Within SevenNet-l3i5 (machine-learned potential), a $\mathrm{Cl_{Se}}$ center in VSe$_2$ in P-3m1 (under +1.5% of biaxial strain in the (0001) plane, 1 in 16) (remark: doubtful: it includes the strain energy of another functional's geometry) is found to have a substitution energy of -0.84 eV.
Within DFT (PBE), a $\mathrm{O_{N}}$ center in InN (1 in 18) is found to have a substitution energy of -2.62 eV.
Within DFT (PBEsol), Sn substituting for In in InAlAsSb in R3m (1 in 7) (remark: doubtful: it includes the strain energy of another functional's geometry) is found to have a substitution energy of 0.89 eV.
Within MACE-MPA-0 (machine-learned potential), B substituting for C (site 1 of 2) in Si3CGe2 in Cm (1 in 6) is found to have a substitution energy of -0.32 eV.
Within MACE-MPA-0 (machine-learned potential), a $\mathrm{In_{Si}}$ center in Si (1 in 54) is found to have a substitution energy of 1.23 eV.
Ga substituting for Sn in a sheet of SnAsSe3 (1 in 6) was studied in DFT (PBE) (remark: doubtful: it includes the strain energy of another functional's geometry), where its substitution energy equals 0.32 eV.
A $\mathrm{As_{Ge}}$ center (site 3 of 5) in SnGe in Imm2 (1 in 15) was studied in r2SCAN+rVV10 (remark: doubtful: it includes the strain energy of another functional's geometry), where its substitution energy equals 0.22 eV.
A $\mathrm{I_{Se}}$ center in MgZnSSe in Pmm2 (1 in 8) was studied in RPBE (remark: doubtful: it includes the strain energy of another functional's geometry), where its substitution energy equals 1.92 eV.